In3Ir2 (space group Immm, #71) by r2SCAN → average volume of iridium atoms by Bader partitioning 22.2 Å³, average volume of indium atoms by Bader partitioning 17.0 Å³
Am4Pa2O11 (space group C2, #5) by r2SCAN → mean atomic volume 14.4 Å³ per atom